Compound & System & Theory & Remark & net Bader charge of the argon atom [e] & Displacement of the most displaced atom of the amorphous host [angstrom] & Glass strain energy [eV] \\
\hline
densified form of amorphous SiO₂ & one Ar atom, saddle-point configuration at one amorphous cell's Si8O8 ring bottleneck, nearest atom 1.9 Å from the center in the gas-free matrix, minimum penetrant–matrix distance Ar–O 2.49 Å & r2SCAN+rVV10 & the glass is a bond-switching model & -0.01 & 0.64 & 0.78 \\